DFT results

DFT (r2SCAN) gives Ti3P-type Nb3Si (space group P42/n) a B_0 of 190 GPa.
DFT (r2SCAN) gives NaCoTaS3 (space group No. 156) a B_0 of 81 GPa.
r2SCAN+rVV10 predicts that Hf2TiO3 (space group No. 189) has a B_0 of 237 GPa.
DFT (r2SCAN) predicts that Cs5Ge2TeS6 (space group No. 14) has a B_0 of 14 GPa.
DFT (r2SCAN) gives Zr6NS8O33F9 (space group P1) a B_0 of 15 GPa.
DFT (r2SCAN) predicts that Hf2TaC2N (space group No. 194) has a B_0 of 284 GPa.
DFT (r2SCAN) predicts that ordered AgGa0.5Al0.5Te2 (space group No. 82) has a B_0 of 47 GPa.
DFT (r2SCAN) predicts that KV2NSe2 (space group No. 123) has a B_0 of 62 GPa.
r2SCAN+rVV10 gives MnGaAlTe3Se (space group No. 31) a B_0 of 36 GPa.
DFT-PBEsol gives Cr6CN3 (space group No. 146) a B_0 of 325 GPa.
DFT (r2SCAN) predicts that CoIr (space group No. 194) has a B_0 of 281 GPa.
r2SCAN+rVV10 gives BiRu3O9 (space group No. 158) a B_0 of 137 GPa.
r2SCAN+rVV10 predicts that Ti2MnNiGeSi (space group No. 31) has a B_0 of 154 GPa.
r2SCAN+rVV10 gives Cs2KMg3P3 (space group P4/nmm) a B_0 of 30 GPa.
r2SCAN+U gives grattarolaite (Fe3O3(PO4)) a B_0 of 155 GPa.
r2SCAN+D4 gives TiAg2 (space group No. 164) a B_0 of 109 GPa.